At the SCAN level, cubic RhIrNb6 [Pm-3] shows a density of states within about 0.4 eV of the Fermi energy of 0.707 states/eV per atom.